[GFN1-xTB (tight binding)] indium aluminum phosphide (In2AlP3) in I-4m2: volume = 24.6 Å³ per atom